Task: estimate the r²SCAN with semicore states result for an O atom (bonded to 2 Ga at 1.77 to 1.79 Å) in a-InGaO (In:Ga = 1:5) (pristine, quenched model 4) (remark: such values missed their lab check; a learned potential made the glass).
Answer: ¹⁷O QCC (C_Q) 5.12 MHz

Task: estimate the harmonic transition-state theory on rev-vdW-DF2 result for the decomposition of surface-bound SiCl4 to surface-bound SiCl3 and Cl on Si-terminated IrSi(011) (b < a < c) bearing an Ir precoverage of 19.1 per nm² (cell cross-section 1.57 nm^2) (remark: this method missed its lab check on clean surfaces' barriers; the surface itself rearranges; may be too fast, as any rise to the separated fragments isn't counted).
Answer: log10(kf/s⁻¹) at 200 °C 9.8, log10(kf/s⁻¹) at 300 °C 10.2 and log10(kf/s⁻¹) at 400 °C 10.5